{"formula": "HfFe2Al", "sg": "Fm-3m", "xc": "PBEsol+DMFT", "largest lasting moment of a d shell in the paramagnet [μB]": 0.442, "largest instantaneous moment of a d shell [μB]": 1.712, "mass enhancement of the quasiparticles": 1.530}
{"formula": "hexagonal niobium diboride", "xc": "PBEsol+DMFT", "largest lasting moment of a d shell in the paramagnet [μB]": 0.100, "largest instantaneous moment of a d shell [μB]": 1.676, "mass enhancement of the quasiparticles": 1.062}
{"formula": "MnCo₂Al₂Ga₂", "sg": "P4mm", "case": "1:1 superlattice", "xc": "PBEsol+DMFT", "largest lasting moment of a d shell in the paramagnet [μB]": 1.519, "largest instantaneous moment of a d shell [μB]": 2.335, "mass enhancement of the quasiparticles": 2.624}
{"formula": "CrFePt₆", "sg": "P4/mmm", "case": "1:1 superlattice", "xc": "PBEsol+DMFT", "largest lasting moment of a d shell in the paramagnet [μB]": 3.401, "largest instantaneous moment of a d shell [μB]": 3.674}
{"formula": "CoNi3S4", "sg": "P-43m", "xc": "PBEsol+DMFT", "largest lasting moment of a d shell in the paramagnet [μB]": 0.362, "largest instantaneous moment of a d shell [μB]": 1.527, "mass enhancement of the quasiparticles": 1.387}
{"formula": "NbAl", "sg": "I4₁/amd", "xc": "PBEsol+DMFT", "largest lasting moment of a d shell in the paramagnet [μB]": 0.062, "largest instantaneous moment of a d shell [μB]": 1.745, "mass enhancement of the quasiparticles": 1.115}
{"formula": "Fe2NiAl", "sg": "F-43m", "xc": "PBEsol+DMFT", "largest lasting moment of a d shell in the paramagnet [μB]": 2.304, "largest instantaneous moment of a d shell [μB]": 2.599}
{"formula": "CuCo₂Sn", "sg": "P4/mmm", "xc": "PBEsol+DMFT", "largest lasting moment of a d shell in the paramagnet [μB]": 0.546, "largest instantaneous moment of a d shell [μB]": 1.453, "mass enhancement of the quasiparticles": 1.957}
{"formula": "Cu3Au-type SnNi₃", "xc": "PBEsol+DMFT", "largest lasting moment of a d shell in the paramagnet [μB]": 0.089, "largest instantaneous moment of a d shell [μB]": 0.984, "mass enhancement of the quasiparticles": 1.600}
{"formula": "C54 titanium disilicide", "xc": "PBEsol+DMFT", "largest lasting moment of a d shell in the paramagnet [μB]": 0.062, "largest instantaneous moment of a d shell [μB]": 1.638, "mass enhancement of the quasiparticles": 1.097}
{"formula": "Sc₂Ru", "sg": "P4/mmm", "xc": "PBEsol+DMFT", "largest lasting moment of a d shell in the paramagnet [μB]": 0.061, "largest instantaneous moment of a d shell [μB]": 1.426, "mass enhancement of the quasiparticles": 1.017}
{"formula": "Cr4AsP", "sg": "P4/nmm", "case": "2 + 2 superlattice", "xc": "PBEsol+DMFT", "remark": "not the ground state", "largest lasting moment of a d shell in the paramagnet [μB]": 2.805, "largest instantaneous moment of a d shell [μB]": 3.234}
{"formula": "Pd₃Cd", "sg": "P6₃/mmc", "xc": "PBEsol+DMFT", "largest lasting moment of a d shell in the paramagnet [μB]": 0.026, "largest instantaneous moment of a d shell [μB]": 0.531, "mass enhancement of the quasiparticles": 1.045}
{"formula": "NbSe₂ (niobium(IV) selenide)", "sg": "R3m", "xc": "PBEsol+DMFT", "largest lasting moment of a d shell in the paramagnet [μB]": 0.270, "largest instantaneous moment of a d shell [μB]": 1.716, "mass enhancement of the quasiparticles": 1.156}
{"formula": "Nb₂Co₄AlGa", "sg": "P4/nmm", "case": "2:2 superlattice", "xc": "PBEsol+DMFT", "largest lasting moment of a d shell in the paramagnet [μB]": 0.558, "largest instantaneous moment of a d shell [μB]": 1.703, "mass enhancement of the quasiparticles": 1.996}
{"formula": "HfVSe4", "sg": "P-3m1", "case": "1 + 1 superlattice", "xc": "PBEsol+DMFT", "largest lasting moment of a d shell in the paramagnet [μB]": 0.983, "largest instantaneous moment of a d shell [μB]": 2.008, "mass enhancement of the quasiparticles": 1.889}
{"formula": "Mn₄Fe", "sg": "I4/m", "xc": "PBEsol+DMFT", "largest lasting moment of a d shell in the paramagnet [μB]": 1.469, "largest instantaneous moment of a d shell [μB]": 2.293}
{"formula": "ScNiAl₂", "sg": "Cmcm", "xc": "PBEsol+DMFT", "largest lasting moment of a d shell in the paramagnet [μB]": 0.000, "largest instantaneous moment of a d shell [μB]": 0.972, "mass enhancement of the quasiparticles": 1.040}
{"formula": "cubic perovskite BaNbO3", "sg": "Pm-3m", "xc": "PBEsol+DMFT", "largest lasting moment of a d shell in the paramagnet [μB]": 0.197, "largest instantaneous moment of a d shell [μB]": 1.488, "mass enhancement of the quasiparticles": 1.245}
{"formula": "CrIrNi", "sg": "P2₁/m", "xc": "PBEsol+DMFT", "largest lasting moment of a d shell in the paramagnet [μB]": 0.303, "largest instantaneous moment of a d shell [μB]": 2.066, "mass enhancement of the quasiparticles": 1.307}
{"formula": "Mn2FeIr2CoAl2", "sg": "P-4m2", "xc": "PBEsol+DMFT", "largest lasting moment of a d shell in the paramagnet [μB]": 3.395, "largest instantaneous moment of a d shell [μB]": 3.597}
{"formula": "TaTiSi", "sg": "P4/nbm", "case": "2:2 superlattice", "xc": "PBEsol+DMFT", "largest lasting moment of a d shell in the paramagnet [μB]": 0.102, "largest instantaneous moment of a d shell [μB]": 1.632, "mass enhancement of the quasiparticles": 1.098}
{"formula": "Sc₂IrNi", "sg": "Fm-3m", "xc": "PBEsol+DMFT", "largest lasting moment of a d shell in the paramagnet [μB]": 0.090, "largest instantaneous moment of a d shell [μB]": 1.000, "mass enhancement of the quasiparticles": 1.151}
{"formula": "Ti₂Nb₂MoCo₃", "sg": "P4mm", "case": "2:2 superlattice", "xc": "PBEsol+DMFT", "largest lasting moment of a d shell in the paramagnet [μB]": 0.642, "largest instantaneous moment of a d shell [μB]": 1.762, "mass enhancement of the quasiparticles": 1.698}